unsupported (110) nanosheet comprising 4 cationic layers of t-HfO2 (P42/nmc), indexed on a 3.6 × 3.6 × 5.2 Å cell, bare, held to its symmetry | r2SCAN on r2SCAN+rVV10 geometries (remark: not checked against measurements) | parent-crystal ΔE vs. bulk monoclinic (P21/c) 147.5 meV per cation
unsupported 5-cation-layer (111) slab cleaved from ferroelectric o-Hf0.5Zr0.5O2 (Pca21), polar axis c, Hf and Zr in alternate planes, with 4 H2O taken up on each face per 45 Å² cell | LDA on r2SCAN+rVV10 geometries (remark: not checked against measurements) | parent-crystal ΔE vs. bulk monoclinic (P21/c) 43.3 meV per cation
vacuum-separated ZrO2 (011) slab containing 8 cation planes and constructed from the nonpolar orthorhombic structure (space group Pbcn), indexed on a 5.0 × 5.6 × 5.2 Å cell, with 2 H2O taken up on each face per 38 Å² cell | r2SCAN on r2SCAN+rVV10 geometries (remark: not checked against measurements) | parent-crystal ΔE vs. bulk monoclinic (P21/c) 125.9 meV per cation